Calculated properties

IrCr₂BiO₈ (space group Cmmm, orthorhombic)
functional: DFT-r2SCAN
remark: doubtful
magnetic moment per atom: 0.33 μB/atom